First-principles data

Within EAM (force field), Ag5AuCu10 (space group Immm) is found to have a V/N of 14 Å³ per atom.
Within HSE06+D3(BJ), a two-dimensional (2D) nanosheet of monoclinic ZrVSe4 (space group P2/m) (layer count 1) is found to have a calculated energy gap of 0.0 eV.
Neutral interstitial N (N_i) in tetragonal NbZn2Al (space group P4/mmm) (cell size N_atoms = 32) was studied in OFR2, where its average DOS within approximately ±0.4 eV of the Fermi level equals 0.291 states/eV per atom.
A neutral Kr interstitial in K7TaAs4 (space group Pmn21) (24-atom cell) was studied in r2SCAN, where its largest atomic shift in the host crystal equals 1.248 Å.
Within PBEsol, tetragonal MgTmSn (space group I4/mmm) is found to have a heat of formation of -0.5 eV atom⁻¹.
A neutral Pb vacancy (V_Pb) (site 2 of 5) in monoclinic Pb4SeTe3 (space group C2/m) (cell size N_atoms = 48) was studied in PBEsol, where its calculated largest spacing between adjacent energy levels near the Fermi level equals 0.535 eV and its calculated E_gap (HOMO-LUMO) equals 0.000 eV.
Within HSE06, a neutral Fe vacancy (V_Fe) in trigonal Sr3NbFe2O9 (space group P-3m1) (cell size N_atoms = 45) is found to have a M_tot per cell of 19 Bohr magnetons and a maximum spin magnetic moment on a single atom of 4.049 Bohr magnetons.
Within PBEsol, a Zn-on-Ni substitution (Zn_Ni) in beta-NiMn (1 out of 16) is found to have an energy of substitution of 0.2 eV.
NbSnPt2S8 (space group C2/m) was studied in optB88-vdW, where its average DOS within approximately ±0.4 eV of the Fermi level equals 0.236 states/eV per atom.
monoclinic Ga3PAs2 (space group Pm) was studied in B3LYP, where its calculated energy gap equals 2.0 eV.
Within HISS, orthorhombic Sc2SiS (space group Cmcm) is found to have an average DOS within approximately ±0.4 eV of the Fermi level of 0.374 states/eV per atom.
Within HSE06, a neutral Se vacancy (V_Se) (site 1 of 2) in rhombohedral LaMn4Se8 (space group R-3m) (cell size N_atoms = 26) is found to have a M_tot per cell of 32 Bohr magnetons and a maximum spin magnetic moment on a single atom of 4.027 Bohr magnetons.
A (110) film of MoCr (about 10 Å thick, with Ti for the outermost Cr) was studied in PBEsol, where its workfunction equals 4.8 eV.
Within PBEsol, monoclinic MgCd3SSe3(010) (space group Cm) (4.2 Å thick film) is found to have an IP of 6.1 eV.
orthorhombic Cd3Hg2S4Te (space group Imm2) was studied in HISS, where its calculated energy gap equals 1.0 eV.
A Cu-on-Si substitution (Cu_Si) (site 1 of 2) in monoclinic SiO2 (space group C2/c) (1 out of 12) was studied in PBEsol, where its energy of substitution equals 10.6 eV.
Within HSE06, the (100) surface of YbGa2Al2 (space group I4/mmm) (8.3 Å film) (remark: doubtful: it includes the strain energy of another functional's geometry) is found to have an E_surf of 0.9 J/m^2.
The (100) surface of FrNa2AsS4 (space group I-42m) (7.2 Å film) was studied in PBEsol, where its E_vac − E_CBM equals 3.4 eV.
The (100) surface of ScNbSi (space group P4/nmm) (9.6 Å film) was studied in HSE06 (remark: doubtful: it includes the strain energy of another functional's geometry), where its E_surf equals 2.1 J/m^2.
The (110) surface of ZrAu2Ga (space group Fm-3m) (7.0 Å film) was studied in PBEsol, where its E_surf equals 1.3 J/m^2.
Within r2SCAN, BaAl2S4 (space group P4/nbm) is found to have a me* of 0.63 m_0.
trigonal MnFe2Ni(11-20) (space group P3m1) (4.9 Å thick film) was studied in HSE06, where its average DOS within approximately ±0.2 eV of the Fermi level equals 0.224 states/eV per atom, its spin polarization P close to the Fermi level equals 20.35 % and its maximum spin magnetic moment on a single atom equals 4.370 Bohr magnetons.
Within MVS, tetragonal AlB2P2As (space group I-4m2) is found to have a harmonic mean of the directional hole effective masses of 0.289 m_0.
Within PBEsol, cubic YAg2In(110) (space group Fm-3m) (9.7 Å thick film) is found to have a workfunction of 3.9 eV.
Within HISS, the (001) surface of Mn6Co5Ni (space group Immm) (6.0 Å film) is found to have a workfunction of 4.1 eV.
Within EAM (force field), monoclinic NiPd3Au3Al (space group C2/c) (remark: doubtful: it relaxed to a cell whose proportions differ from the given one's by over 8%) is found to have a vt (polycrystal) of 1.725 km s⁻¹ and a θD from elastic constants of 232.9 K.
Within AM05, a neutral H vacancy (V_H) in trigonal Ni2H (space group P-3m1) (supercell of 27 atoms, under nickel-rich conditions) (remark: doubtful: it includes the strain energy of another functional's geometry) is found to have an energy of formation of 0.2 eV.
Within vdW-DF3-opt2, an In-on-Ge substitution (In_Ge) (next to 3 Ge, 5 Mo and 2 Si) in monoclinic Mo3Ge4Si2 (space group C2/m) (1 out of 12) (remark: doubtful: it includes the strain energy of another functional's geometry) is found to have an energy of substitution of 1.2 eV.
cubic MgRhPdZn(110) (space group F-43m) (4.3 Å thick film) was studied in r2SCAN, where its average DOS within approximately ±0.2 eV of the Fermi level equals 0.507 states/eV per atom.
Within vdW-DF-C09, laurionite-type HPbOI is found to have a calculated energy gap of 2.7 eV.
orthorhombic Li3BrI2(100) (space group Imm2) (10.9 Å thick film) was studied in r²SCAN+rVV10, where its E_surf equals 0.2 J/m^2.
Within LDA, tetragonal BaSrBiF2 (space group I4mm) (remark: without LO-TO splitting) is found to have a top zone-centre optical mode of 297 cm^-1.